Calculations on silicon dangling bond with two N neighbors and one O neighbor, near the interface between Si(001) and Si4O5N2 (1.9 Å into the amorphous Si4O5N2 from interface 1, total charge 0, reaction: Si• + HF → Si-F + H) with DFT (r2SCAN) (remark: one path at one site in one model; the bonds that change differ from those named; the released atom ends up bonded, not free; may include a change elsewhere in the stack; not checked against measurements) yield an activation energy of the forward reaction of 0.98 eV. Calculations on an N dangling bond (backed by two Si) near the interface of nitrided SiO2 on Si0.75Ge0.25(110) strained to Si (0.3 Å into the amorphous SiO2 from interface 2, total charge +1, reaction: N-H + H in a bond of the channel → bare N + H2) with HISS (remark: one path at one site in one model; a route with other bond changes is lower; not checked against measurements) yield an activation energy of the forward reaction of 2.72 eV.